the gas-phase dissociation SnMe2I⁺ → SnMeI + CH3⁺ by ωB97M-V//ωB97X-D3(BJ) (remark: not checked against measurements) -> energy of dissociation at 0 K 4.34 eV
SiCl3(SH)⁺ → SiCl2(SH)⁺ + Cl (gas phase) by ωB97M-V//ωB97X-D3(BJ) (remark: not checked against measurements) -> energy of dissociation at 0 K 1.98 eV
ZnCl(NC4H8)⁻(g) → ZnCl⁻(g) + NC4H8(g), ligand: pyrrolidino by ωB97M-V//ωB97X-D3(BJ) (remark: not checked against measurements) -> energy of dissociation at 0 K 1.21 eV
the gas-phase dissociation Mg(vinyl)Cl⁻ → MgCl + C2H3⁻ by ωB97M-V//ωB97X-D3(BJ) (remark: not checked against measurements) -> energy of dissociation at 0 K 2.94 eV
the gas-phase dissociation SiH(OH)3⁺ → SiH(OH)2⁺ + OH by ωB97M-V//ωB97X-D3(BJ) (remark: not checked against measurements) -> energy of dissociation at 0 K 1.90 eV
gas-phase dissociation aniline⁺ → Ph + NH2⁺ by ωB97M-V//ωB97X-D3(BJ) (remark: not checked against measurements) -> energy of dissociation at 0 K 8.01 eV
gas-phase dissociation AuMe(CO)⁺ → AuMe + CO⁺ by ωB97M-V//ωB97X-D3(BJ) (remark: not checked against measurements) -> energy of dissociation at 0 K 6.51 eV
the gas-phase dissociation GeHCl⁻ → GeH + Cl⁻ by ωB97M-V//ωB97X-D3(BJ) (remark: not checked against measurements) -> energy of dissociation at 0 K 1.69 eV
splitting of AlF(NH2)⁺ in vacuum into neutral AlF and the NH2 cation by ωB97M-V//ωB97X-D3(BJ) (remark: not checked against measurements) -> energy of dissociation at 0 K 5.80 eV
gas-phase fragmentation of H2S⁺ to H⁺ and neutral SH by ωB97M-V//ωB97X-D3(BJ) (remark: not checked against measurements) -> energy of dissociation at 0 K 6.93 eV
the gas-phase dissociation MoOF4⁺ → MoOF3 + F⁺ by ωB97M-V//ωB97X-D3(BJ) (remark: not checked against measurements) -> energy of dissociation at 0 K 8.43 eV
gas-phase dissociation Hf(EtCp)(NMe2)2⁺ (rearranged) → Hf(EtCp)(NMe2)⁺ (rearranged) + NMe2 by ωB97M-V//ωB97X-D3(BJ) (remark: not checked against measurements) -> energy of dissociation at 0 K 4.23 eV